## α-cristobalite SiO2(101) with 4.9 single silanols per nm², reaction O-SiH(NMe2)2* + MeOH → O-SiH(NMe2)(OMe)* + HNMe2 (co-reactant's ligand exchange; following O-H* + SiH(NMe2)3 → O-SiH(NMe2)2* + HNMe2; the grafted Si is bonded to one O of the surface), 1.63 nm² cell
RPBE//r²SCAN+rVV10 results
remark: r2SCAN+rVV10 missed its lab check on barriers
activation barrier (from the adsorbed state): 1.00 eV
transition-state energy (relative to the separated reactants): 0.74 eV
reverse barrier (from the adsorbed products): 1.22 eV

## (111) surface of germanium with every outermost atom terminated by a single hydrogen atom, etch step (*Ge)GeH3 + HCl(g) → *GeH + GeH3Cl(g) (HCl breaking the last Ge-Ge back bond), 1.25 nm² cell
HSE06-D3(BJ)//r²SCAN+rVV10 with a CCSD(T) cluster correction results
remark: r2SCAN+rVV10 missed its lab check on barriers
activation barrier (from the adsorbed state): 1.82 eV
transition-state energy (relative to the separated reactants): 1.68 eV
reverse barrier (from the adsorbed products): 1.90 eV
overall barrier (largest rise from any state to a later one, desorption included): 1.82 eV

## β-Si3N4(0001) bearing 6.0 NH2 groups and 6.0 NH groups per nm², reaction N-H* + HfBr4 → N-HfBr3* + HBr (first ligand exchange), 1.50 nm² cell
ωB97M-V//r²SCAN+rVV10 results
remark: r2SCAN+rVV10 missed its lab check on barriers; a lower path may exist
activation barrier (from the adsorbed state): 0.85 eV